At the r²SCAN+rVV10 level, the reaction Si-H* + HfI4 → Si-HfI3* + HI on Si(100)-(2×1), with one H on each dimer atom (1.18 nm² cell) (remark: not checked against measurements) shows a ΔEr for forming the adsorbed products from the non-interacting reactants of 0.94 eV, a reaction energy from the separated reactants to the separated products of 1.28 eV and a ΔE_des (gaseous product) of 0.34 eV. According to r²SCAN+rVV10//rev-vdW-DF2, the Langmuir–Hinshelwood step H₂* + I* → HI* + H* on Si-terminated Mo₃Si(110) (remark: not checked against measurements) has a ΔE_rxn (species adsorbed separately) of 1.20 eV. At the r²SCAN+rVV10//rev-vdW-DF2 level, cyclo[C(CHCH₂)CHCHCHCHCH]* + * → cyclo[C(CHCH)CHCHCHCHCH]* + H* over Ru(10-11) (remark: not checked against measurements) shows a ΔE_rxn (species adsorbed separately) of -0.27 eV. At the optB88-vdW//r²SCAN+rVV10 level, the reaction phenol → OPh* + H* (by O-H scission) on clean molybdenum (110) surface (slab cell with a surface area of 1.12 nm²) (remark: not checked against measurements) shows a reaction energy before product desorption, relative to the separated reactants, with the surface annealed of -3.63 eV. At the rev-vdW-DF2 level, the dissociation of adsorbed Al(CH₃)₂Cl₂ into adsorbed Al(CH₃)Cl₂ and CH₃ on the Al-terminated Al₃Ti(110) surface (remark: this method puts whole depositions too far uphill) shows a ΔE_rxn (species adsorbed separately) of -0.32 eV. At the r²SCAN+rVV10//rev-vdW-DF2 level, CH₂CHCHCH₂O* + O* -> CH₂CHCHCHO* + OH* on Rh (211) (remark: not checked against measurements; the slab's lower magnetic state isn't used) shows a ΔE_rxn (species adsorbed separately) of -0.98 eV. According to optB88-vdW//rev-vdW-DF2, the reaction cyclo[CH2CH2CHCHCH]* → CpH* + H* on Si-terminated NiSi2(111) (remark: not checked against measurements) has a ΔE_rxn (species adsorbed separately) of 0.17 eV. According to rev-vdW-DF2//r²SCAN+rVV10, the reaction O-H* + BuCHCH2 → O-(BuCHCH2·H)* (BuCHCH2 = 1-hexene) on amorphous SiO₂ film surface with an areal OH density of 4.1/nm² (slab cell with a surface area of 1.45 nm²) (remark: not checked against measurements; one patch of a glass that a learned potential made; the slab has a lower form) has a reaction energy before product desorption, relative to the separated reactants, with the surface annealed of -1.09 eV. According to optB88-vdW//rev-vdW-DF2, the reaction Ru(cyclo[CCHCHCHCH])(Cp)* → Ru(Cp)* + cyclo[CCHCHCHCH]* on Al-terminated RuAl(100) (remark: this method puts whole depositions too far uphill) has a ΔE_rxn (species adsorbed separately) of -0.06 eV. According to r²SCAN+rVV10//rev-vdW-DF2, the decomposition of chemisorbed or physisorbed CH₃CH to surface-bound CH₃C and H on Al/Ir-terminated IrAl(110) (remark: not checked against measurements) has a ΔE_rxn (species adsorbed separately) of -0.58 eV. According to RPBE//r²SCAN+rVV10, the etch step *WO2Cl + *Cl → WO2Cl2(g) (the W is an adatom, and takes Cl from the terrace) on W(110) with 5.3 Cl/nm² on the terrace (A = 1.13 nm² per surface cell) (remark: not checked against measurements) has a reaction energy including product desorption of 2.11 eV, an E_rxn to the adsorbed product state of 0.98 eV, an energy to desorb the gaseous product of 1.13 eV, a reaction energy to the most stable adsorbed product state found of -0.26 eV and a product desorption energy, starting from its lowest-energy adsorption mode found of 2.37 eV. At the RPBE//rev-vdW-DF2 level, the reaction Ta(N(CH3)2)3N* → Ta(N(CH3)2)2N* + N(CH3)2* on N-terminated ε-TaN(10-11) (remark: this method puts whole depositions too far uphill) shows a ΔE_rxn (species adsorbed separately) of -1.08 eV. According to RPBE//rev-vdW-DF2, the decomposition of chemisorbed or physisorbed CH₃CH₂CH₂C to surface-bound CH₃CH₂CHC and H on N/Ti-terminated TiN(100) (remark: not checked against measurements) has a ΔE_rxn (species adsorbed separately) of 0.50 eV. At the rev-vdW-DF2//r²SCAN+rVV10 level, the etch step *IrCl3 + *Cl → IrCl4(g) (the Ir is an adatom, and takes Cl from the terrace) on Ir(111) with 1.0 Cl per nm² on its terrace (1.02 nm² cell) (remark: not checked against measurements; the open-shell product is less sure) shows a reaction energy including product desorption of 4.62 eV and an energy to desorb the gaseous product of 4.63 eV. According to optB88-vdW//r²SCAN+rVV10, the reaction Mo(CO)6 → MoC6O6(NH2)* (in which the surface's Si-N bond parts, with what it took from the surface in brackets) at a full inhibitor layer of butanal (bound by butanal → C4H8O*; 0.9 per nm²) on amorphous Si3N4 with 4.3 NH2 and 4.3 NH per nm² (1.16 nm² cell) (remark: not checked against measurements; its edge-sharing tetrahedra may be unusually reactive; one patch of a glass that a learned potential made; the slab has a lower form) has a ΔEr for forming the adsorbed products from the non-interacting reactants of -0.57 eV.